We ran HSE06 on Mg4CdS5 [I-4m2] (remark: doubtful: it includes the strain energy of another functional's geometry) and found that its E_f is -1.4 eV atom⁻¹.
We ran optB86b-vdW on Cu4Y4O4SSe3 [P4mm] (remark: doubtful: it includes the strain energy of another functional's geometry) and found that its E_f is -2.1 eV atom⁻¹.
When YScZr [P3m1] is calculated with HSE06, the E_f is 0.1 eV atom⁻¹.
When TiTaSi [Cmcm] is calculated with MACE-MPA-0 (machine-learned potential), the E_f is -0.5 eV atom⁻¹.
When K2CaCdP2 [P-4m2] is calculated with PBEsol, the E_f is -0.6 eV atom⁻¹.
We ran PBEsol on ScYRb2Se2S2 [P2/m] and found that its E_f is -1.8 eV atom⁻¹.
We ran HSE06 on Ta4Rh4Ga2BiSb [I-4] and found that its E_f is -0.6 eV atom⁻¹.
When SnCdPb2Te4 [R3m] is calculated with vdW-DF-C09 (remark: doubtful: it includes the strain energy of another functional's geometry), the E_f is -0.3 eV atom⁻¹.